BaPdSnSi2 (I4mm) | r2SCAN | average Bader charge of Ba: 1.24 e | average Bader charge of Pd: -0.89 e | average Bader charge of Sn: -0.15 e | average Bader charge of Si: -0.10 e